Simulation summary

## MgZnSe2 (space group P-4m2, no. 115), Ru on the Zn site (Ru(Zn)), ordered alloy
r2SCAN+rVV10 results
nearest-neighbor Ru-Se distance (charge state +1): 2.42 angstrom
Ru off-site displacement, q = +1: 0.14 angstrom
nearest-neighbor Ru-Se distance (charge state 0): 2.56 angstrom
Ru off-site displacement, q = 0: 0.00 angstrom
nearest-neighbor Ru-Se distance (charge state -1): 2.56 angstrom
Ru off-site displacement, q = -1: 0.00 angstrom